DFT results

| Crystal | Symmetry | Functional | Result |
|---|---|---|---|
| TlCaTiCl6 | C2/c | r2SCAN+U+rVV10 | electrons per atom (filled shells, Tl 6s) 2.0; band centre from the valence band top (filled shells, Tl 6s) -3.69 eV; electrons per atom (filled shells, Tl 6p) 0.7; electrons per atom (filled shells, Ti 3d) 2.4; band centre from the valence band top (filled shells, Ti 3d) -2.56 eV; electrons per atom (filled shells, Cl 3p) 5.6 |
| Ba2CoSi2O7 | P-421m | r2SCAN+U | elastic constant (C11) 144 GPa; elastic constant (C12) 76.3 GPa; elastic constant (C13) 64.8 GPa; elastic constant (C33) 135 GPa; elastic constant (C44) 42.5 GPa; elastic constant (C66) 45.1 GPa |